Computed values

## CdHgCl4 in C2/m
PBE+D3(BJ) results
mean interlayer distance: 5.835 Å

## Bi3SbTe6 in Pm
PBE+D3(BJ) results
mean interlayer distance: 10.09 Å

## Hf2SSe3 in C2/m
PBE+D3(BJ) results
mean interlayer distance: 6.045 Å

## PbCdI4 in P2/m
PBE+D3(BJ) results
mean interlayer distance: 6.876 Å

## MgPb3I8 in P2/m
PBE+D3(BJ) results
mean interlayer distance: 6.932 Å

## TaSn2S5Se in Cm
PBE+D3(BJ) results
mean interlayer distance: 5.814 Å

## Hf3S5Se in Cm
PBE+D3(BJ) results
mean interlayer distance: 5.820 Å

## monoclinic InSe in C2/m
PBE+D3(BJ) results
mean interlayer distance: 4.203 Å